Simulation summary

We ran r2SCAN meta-GGA on 33R-SiC (R3m) (+2.4% biaxial strain in the (10-10) plane, other dimensions held) and found that its hole mass (harmonic mean over directions) is 0.630 m_e, its energy relative to the unstrained cell is 21.03 meV/atom and its mean in-plane stress, positive in tension is 13.05 GPa. Experiment gives unstrained SiC (α, P63mc) a hole mass of 1 m_e (weighted average).
We ran r2SCAN meta-GGA on Ba1 Nb1 O6 Sc1 Sn1 (R3m) (remark: doubtful) and found that its hole mass (harmonic mean over directions) is 1.168 m_e.
When As2 Cd1 La1 Li1 (P3m1) (+1.5% biaxial strain parallel to (0001), zero out-of-plane strain) is calculated with DFT-LDA, the hole mass (harmonic mean over directions) is 0.224 m_e.
We ran r2SCAN+D4 on As2 S1 Se2 (C2/m) (at 0.5 gigapascals) and found that its hole mass (harmonic mean over directions) is 0.443 m_e and its median energy of the optical transitions is 3.084 eV.
When Ga1 In1 O4 Zn1 (R3m) (+3% biaxial strain parallel to (11-20), zero out-of-plane strain) is calculated with DFT (PBEsol) (remark: doubtful), the hole mass (harmonic mean over directions) is 0.909 m_e.
When Be7 Cd1 S5 Se3 (P3m1) is calculated with WC, the hole mass (harmonic mean over directions) is 0.663 m_e.
When Rb2 Sn2 Sr1 Te4 (C2/m) is calculated with DFT (PBEsol) (remark: doubtful), the hole mass (harmonic mean over directions) is 0.598 m_e.
When ScAlO3 (P63/mmc) is calculated with LDA (VWN), the hole mass (harmonic mean over directions) is 0.833 m_e.
We ran HSE06 hybrid DFT on In2 O7 Si2 (C2/m) (-1.5% biaxial strain parallel to (010)) (remark: doubtful) and found that its hole mass (harmonic mean over directions) is 2.236 m_e.
We ran r2SCAN meta-GGA on Ag2 As1 K1 O4 (I222) and found that its hole mass (harmonic mean over directions) is 1.087 m_e, its shear modulus (Hill average) is 21.16 GPa, its Young's modulus (Hill average) is 57.17 GPa, its Poisson's ratio (Hill average) is 0.351 and its longitudinal speed of sound in a polycrystal is 4.163 km/s.
We ran r2SCAN+D4 on C4H10N12O8 (C2/c) (remark: doubtful: the k-points may have missed a band edge, or a crossing of bands) and found that its hole mass (harmonic mean over directions) is 2.447 m_e.
When Ba1 Pb2 Te3 (P-3m1) is calculated with DFT-LDA, the hole mass (harmonic mean over directions) is 0.302 m_e and the median energy of the optical transitions is 2.712 eV.
When As2 B3 Ga1 N1 P1 (Cm) is calculated with r2SCAN meta-GGA, the hole mass (harmonic mean over directions) is 0.283 m_e and the median energy of the optical transitions is 5.556 eV.
When ScGe3O6H3 (R3m) is calculated with r2SCAN meta-GGA (remark: doubtful), the hole mass (harmonic mean over directions) is 4.140 m_e.
When Hf3 Pt2 S7 Se3 (P3m1) is calculated with r2SCAN+D3(BJ), the hole mass (harmonic mean over directions) is 0.271 m_e.
When Ge1 O5 Sc2 (C2/c) (under uniaxial strain of -1% in the [010] direction) is calculated with DFT (PBEsol) (remark: doubtful), the hole mass (harmonic mean over directions) is 2.799 m_e.
When Rb4OsO4 (C2/m) is calculated with r2SCAN meta-GGA (remark: doubtful), the hole mass (harmonic mean over directions) is 5.911 m_e.
We ran r2SCAN meta-GGA on S1 Te1 Zn2 (I-42d) and found that its hole mass (harmonic mean over directions) is 0.359 m_e.
When O2 Si1 (P6_322) (uniaxially strained by -2.4% along [0001], zero transverse strain) is calculated with r2SCAN+D4, the hole mass (harmonic mean over directions) is 1.652 m_e, the energy relative to the unstrained cell is 7.619 meV/atom and the uniaxial stress, positive in tension is -6.087 GPa.
We ran DFT (PBEsol) on Ca1 O3 Ti1 (I4/m) (remark: doubtful) and found that its hole mass (harmonic mean over directions) is 3.953 m_e.
We ran AM05 on Zn4SSe3 (Amm2) (-1.5% uniaxial strain along [010], other dimensions held) and found that its hole mass (harmonic mean over directions) is 0.306 m_e.
When CH3Cl (P2_1/c) (at 2 gigapascals) is calculated with rVV10 (remark: doubtful), the hole mass (harmonic mean over directions) is 2.328 m_e.
We ran r2SCAN meta-GGA on AgCuAl2S4 (I-42m) (at 10 GPa) and found that its hole mass (harmonic mean over directions) is 0.651 m_e.
We ran DFT (PBEsol) on Li2 Mn1 Se4 Si1 (I-42m) (+1.5% biaxial strain parallel to (001)) and found that its hole mass (harmonic mean over directions) is 0.653 m_e, its largest spin moment on one atom is 4.216 μB, its energy relative to the unstrained cell is 1.844 meV/atom and its mean in-plane stress, positive in tension is 0.882 GPa.